Au2 Ba3 O6 (C2/m)
functional: r2SCAN+rVV10
enthalpy of formation: -1.88 eV atom⁻¹

In3GaP4 (P-43m)
functional: DFT-r2SCAN
atomic volume: 24.3 Å³/atom

Ba1 Ge2 S3 Se2 (C2)
functional: r2SCANh
computed bandgap energy: 3.07 eV

Ag1 Br6 Cs2 In1 (P-3m1)
functional: HSEsol
enthalpy of formation: -1.31 eV atom⁻¹